cassiterite (SnO2), substitutional nitrogen on the oxygen site, neutral, 1 unpaired electron by r2SCAN → distance of the nitrogen atom from its nominal lattice position 0.02 Å